Simulation summary

| formula | space group | functional | remark | mixing energy relative to Zr2Nb3CN4 and Hf2Nb3CN4 in the Immm structure [meV/atom] |
|---|---|---|---|---|
| orthorhombic Nb3ZrHfCN4 | Imm2, orthorhombic | PBE | doubtful: the cell and its end members may not have kept one structure | 0.382 |